Computed values

formula & symmetry & system & functional & average volume per atom [Å3/atom] \\
\hline
ordered Zr$_{0.5}$Ti$_{1.5}$N & Imma, no. 74 & pressure: 4 GPa & PET-OMat-S (machine-learned potential) & 13.1 \\
ordered Cd$_{0.75}$Zn$_{0.25}$Se$_{0.75}$Te$_{0.25}$ & Pm, no. 6 & - & PET-MAD-S 1.6 (machine-learned potential) & 28.7 \\